DFT results

Calculations on a surface Zr atom (bonded to 6 O, and to N of the adsorbate; 0.8 Å below the adsorbate-free surface's top heavy atom; one of 2 alike) beside intact adsorbed Zr(NEtMe)4 on pristine monoclinic ZrO₂(-111) (adsorption density 0.75 nm⁻²) with r2SCAN+rVV10 yield a shortest bond length Zr-O of 2.08 Å, a longest bond length Zr-O of 2.35 Å and a bond length Zr-N (to the adsorbate) of 2.33 Å.